## ordered AlP0.5As0.5 in P3m1, #156
r2SCAN+D3(BJ) results
V/N: 21 Å³/atom

## MoReS2Se2 in P-6m2, #187
PBE+D3(BJ) results
V/N: 19 Å³/atom

## ZnGa2 in I4/mcm
PET-OMAD-S (machine-learned potential) results
V/N: 17 Å³/atom

## Cd3Se2Te in Imm2, #44
SevenNet-l3i5 (machine-learned potential) results
V/N: 32 Å³/atom